GePbSi$_2$C$_3$Sn [Pm, no. 6]; MACE-MPA-0 (machine-learned potential); cell volume per atom 16.2 Å³ per atom
HfCu [Pm$\bar{3}$m, no. 221], (110) surface, thickness t = 9.0 Å; PBE; calculated electronic band gap 0.00 eV
Zn3CdTe4 [P-43m]; PET-MAD-S 1.6 (machine-learned potential); E$_f$ -0.58 eV/atom
GaAl$_6$P$_7$ [Cm, no. 8], Ti$_{\mathrm{Al}}$ (site 3 of 6), 1 of 18 replaced; r²SCAN; calculated largest energy gap near the Fermi level 1.046 eV; calculated occupied-unoccupied gap 0.463 eV
Y$_3$C$_2$Br [P$\bar{3}$m1, no. 164], (11$\bar{2}$0) surface, thickness t = 7.2 Å; PBE; calculated electronic band gap 0.44 eV
ordered Hf$_{0.5}$Zr$_{0.5}$GeO$_4$ [I$\bar{4}$, no. 82], V$_{\mathrm{Ge}}^{0}$ (site 1 of 2), 24-site supercell; HSE06@PBE; calculated largest energy gap near the Fermi level 3.241 eV; calculated occupied-unoccupied gap 2.131 eV; total spin moment per cell 4 Bohr magnetons; highest spin magnetic moment among all atomic sites 0.432 Bohr magnetons
HfTe$_3$ [P2$_1$/m, no. 11]; PBE+D3(BJ); E$_f$ -0.65 eV/atom
ordered Hf$_{0.5}$Ti$_{0.5}$O$_2$ [P2$_1$, no. 4]; PBEsol; cell volume per atom 10.4 Å³ per atom
NiAl [R$\bar{3}$m, no. 166], (11$\bar{2}$0) surface, thickness t = 4.1 Å; r²SCAN; surface energy σ 1.99 J m⁻²
W2S3Se [P-3m1]; PBE+D3(BJ); calculated largest energy gap near the Fermi level 0.691 eV; calculated occupied-unoccupied gap 0.691 eV
ordered In$_{0.5}$Ga$_{0.5}$As$_{0.5}$Sb$_{0.5}$ [P3m1, no. 156]; PBEsol; cell length a 4.298 Å; c-axis lattice parameter 7.087 Å; D$_{calc}$ 5.582 g/cc; nearest-neighbor distance averaged over all atoms 2.552 Å; shortest interatomic contact 2.464 Å
ordered Ga$_{0.5}$Al$_{1.5}$O$_3$ [R3, no. 146], Sn$_{\mathrm{Al}}$ (site 1 of 3), 1 of 12 replaced; PBEsol; ΔE$_{sub}$ 6.65 eV
LiGaSiO4 [C2/m], neutral O vacancy (4-fold site), 28-atom cell, from the pure elements; PBEsol; ΔE$_f$ 5.22 eV
In$_2$SbAsSeTe$_5$ [Pm, no. 6]; PBE+D3(BJ); E$_f$ -0.18 eV/atom
rock salt NbC, (001) surface, thickness t = 13.5 Å; PBE; work function Φ 3.64 eV [observed: NbC (Fm-3m): work function 3.8 eV]
L10 PtPd; PBE; calculated electronic band gap 0.00 eV
ordered Mg$_{0.5}$Zn$_{0.5}$O [Pmc2$_1$, no. 26], Cu$_{\mathrm{Zn}}$, 1 of 8 replaced; PBEsol; cell length a 3.273 Å; b 5.630 Å; c-axis lattice parameter 5.129 Å; ⟨d⟩ from the doped site to its 4 NNs 1.980 Å; volume change per atom -0.121 %
wurtzite InN, (11$\bar{2}$0) surface, thickness t = 5.3 Å; rSCAN; ionisation energy 5.48 eV
ordered Ta$_{0.5}$Nb$_{0.5}$AsP [Cm, no. 8]; PET-OMat-S (machine-learned potential); cell volume per atom 17.3 Å³ per atom
BaPtSi3 [I4mm], (100) surface, 4.4 Å film; r²SCAN (remark: doubtful); near-Fermi-level density of states (DOS, window half-width ≈ 0.2 eV) 0.508 states/eV per atom
AlIn$_5$N$_2$As$_3$Sb [P1, no. 1]; PBE; near-Fermi-level density of states (DOS, window half-width ≈ 0.4 eV) 0.113 states/eV per atom
YBiSbO4Br [I4/mmm]; LDA (remark: doubtful: it includes the strain energy of another functional's geometry); mixing energy relative to YBi$_2$O$_4$Br and YSb$_2$O$_4$Br in the P4/mmm structure -15.83 meV atom⁻¹
CoNiGeSi [Pmn21], (010) surface, 10.6 Å film; PBE; work function Φ 4.70 eV
ordered Ge$_{0.5}$Si$_{0.5}$O$_2$ [C222$_1$, no. 20], N$_{\mathrm{O}}$ (site 2 of 2), 1 of 16 replaced; SCAN; total spin moment per cell 1 Bohr magnetons; highest spin magnetic moment among all atomic sites 0.613 Bohr magnetons
ordered Al$_{0.2}$In$_{0.4}$Ga$_{0.4}$P$_{0.6}$As$_{0.4}$ [Cm, no. 8]; r²SCAN (remark: doubtful: it includes the strain energy of another functional's geometry); E$_f$ -0.46 eV/atom
ZrGa2-type TiAl$_2$, O$_{\mathrm{i}}^{0}$, aluminum-rich, 36 atoms/cell; PBE (remark: doubtful: it includes the strain energy of another functional's geometry); ΔE$_f$ -2.40 eV
LiAuI$_4$ [P2$_1$/c, no. 14], 2D sheet, layer count 2; r²SCAN+D3(BJ); ionisation energy 6.29 eV
Zn$_3$SiSe [P3m1, no. 156], 2D sheet, layer count 2; rev-vdW-DF2 (remark: doubtful); work function Φ 4.79 eV
MoVSe$_4$ [P$\bar{6}$m2, no. 187], Bi$_{\mathrm{Mo}}$, 1 of 4 replaced; PBE+D3(BJ); ΔE$_{sub}$ 4.94 eV
MgCu2-type SrAl2 [Fd-3m], neutral Al vacancy, 48-atom cell, Sr-rich; PBEsol (remark: doubtful); ΔE$_f$ 0.87 eV
rock-salt RbBr [Fm-3m], (110) surface, 4.8 Å film; PBE0@PBE; calculated direct band gap 5.921 eV [observed: bulk RbBr (Fm-3m): band gap 7.7 eV (single crystal)]
MoCoSi [F-43m], (110) surface, 9.7 Å film; PBEsol; highest spin magnetic moment among all atomic sites 0.001 Bohr magnetons